Simulation summary

niobium at the coincidence-lattice interface of rhodium (111) with the oxygen-terminated (0001) face of α-quartz SiO₂, most favorable segregation site, 1 solute per 0.81 nm², supercell with 13:4 surface cells, rotation angle 13.9°, in-plane strains in SiO₂ of -1.5% and -1.5%
functional: DFT (r2SCAN)
remark: an idealized interface, with no sites tried inside the SiO2
distance from the Nb solute to the nearest O atom: 1.90 Å
distance from the Nb solute to the nearest Rh atom: 2.29 Å
Bader partial charge of the Nb impurity atom: 2.31 e
Voronoi polyhedral volume of the Nb solute atom: 11.2 Å^3